Simulation summary

Formula & Symmetry & Case & Theory & Result \\
\hline
Ni2Al5 & R-3m & (11-20) surface, 5.7 Å film & PET-OMat-S (machine-learned potential) & surface energy γ 1.28 J m-2 \\
monoclinic ordered In$_{0.5}$Al$_{0.5}$P$_{0.5}$Sb$_{0.5}$ & #6 & - & GGA-PBE & isotropic shear modulus μ (Hill approximation) 28.50 GPa; Young's modulus (Voigt–Reuss–Hill average) 72.57 GPa; maximum phonon frequency at Γ (simulation cell) 358.4 cm-1; ν$_{VRH}$ 0.273; Vickers hardness predicted by an empirical model 4.304 GPa; longitudinal sound velocity v$_{l}$ (polycrystalline) 4.574 km s⁻¹ \\
hexagonal PdFe & #187 & (11-20) face, 4.1 Å film & MEAM (force field) & surface energy γ 2.01 J m-2 \\
ordered Hf$_{0.5}$Zr$_{0.5}$STe$_{0.5}$Se$_{0.5}$ & - & two-dimensional crystal & GGA-PBE & formation energy -1.32 eV atom⁻¹ \\